compound, space group, case, theory, remark, result
cubic Hf₃TiN₄, "Pm3̄m, No. 221", "neutral Hf vacancy (VHf), simulation box of 32 atoms", LDA, -, mean density of states in a window of roughly ±0.4 eV centred on EF 0.352 states/eV per atom
hexagonal MoSiC₂, "P6₃mc, No. 186", -, r2SCAN, -, mean density of states in a window of roughly ±0.4 eV centred on EF 0.422 states/eV per atom
CsCl-type ruthenium monosilicide, -, -, PBEsol, -, mean density of states in a window of roughly ±0.4 eV centred on EF 0.143 states/eV per atom
monoclinic Hf₅C₂N₃, "C2/m, No. 12", "neutral Hf vacancy (VHf) (next to 6 C), simulation box of 30 atoms", r2SCAN, -, mean density of states in a window of roughly ±0.4 eV centred on EF 0.198 states/eV per atom
trigonal Hf₃TaNb₂N₆, "P3m1, No. 156", "vanadium replacing Hf (site 1 of 3), substitution level 1/12", LDA, -, mean density of states in a window of roughly ±0.4 eV centred on EF 0.307 states/eV per atom
Ga4Sb3P, P-43m, "Se substituting for Sb, 16.7% Se", PBEsol, -, mean density of states in a window of roughly ±0.4 eV centred on EF 0.172 states/eV per atom
monoclinic SrGa₂Al₂, "C2/m, No. 12", -, PBEsol, -, mean density of states in a window of roughly ±0.4 eV centred on EF 0.263 states/eV per atom
InGaSbAs, R3m, "Cd substituting for In, 1 in 7", LDA, doubtful, mean density of states in a window of roughly ±0.4 eV centred on EF 0.154 states/eV per atom
orthorhombic V₂TaNbO₈, "Imm2, No. 44", -, PBEsol, -, mean density of states in a window of roughly ±0.4 eV centred on EF 0.382 states/eV per atom; spin polarization P close to the Fermi level 83.13 %; maximum site-projected spin moment 1.682 Bohr magnetons; formation energy referenced to the I41md phases of VNbO₄ and VTaO₄ 0.063 meV/atom
monoclinic VMo₃Te₄S₄, "Pm, No. 6", -, r2SCAN+D3(BJ), -, mean density of states in a window of roughly ±0.4 eV centred on EF 0.353 states/eV per atom; formation energy referenced to the Pm phases of VMo₃Te₈ and VMo₃S₈ -17.42 meV/atom
rhombohedral Ga₂PSb, "R3m, No. 160", "Cd replacing Ga (CdGa) (next to 1 P and 3 Sb), doped with 12.5% cadmium", LDA, -, mean density of states in a window of roughly ±0.4 eV centred on EF 0.150 states/eV per atom
cubic Te₅Se₃, "Pm3̄m, No. 221", -, PBEsol, -, mean density of states in a window of roughly ±0.4 eV centred on EF 0.558 states/eV per atom; highest zone-center phonon frequency of the computed cell 173.8 1/cm